GaSb (F-43m) with C on 3.12% of the Ga sites (5.5×10²⁰ cm⁻³), periodic array of neutral dopants, at the undoped r2SCAN+rVV10 lattice, site symmetry -43m by r2SCAN meta-GGA (remark: not checked against measurements) → mean nearest-neighbor distance of C 2.342 Å, displacement of C from the lattice site 0.00 Å, mean nearest-neighbor distance of the replaced atom in the undoped host 2.643 Å